Computed values

hydroxylated (101) face of α-cristobalite SiO2 with 4.9 OH nm⁻² present as single silanols, band of the O-H stretch of weakly hydrogen-bonded OH bonded to Si (the lower in wavenumber of 2 such; one mode per cell) at the reacting site before the step O-SiMe3* + HfCl4 → O-HfCl3* + SiMe3Cl (earlier: SiMe3(NMe2) binds at O-H and loses NMe2 as HNMe2), A_cell = 1.6 nm²; r2SCAN+rVV10 (remark: not checked against measurements); out-of-plane IR intensity per cell: 15 km/mol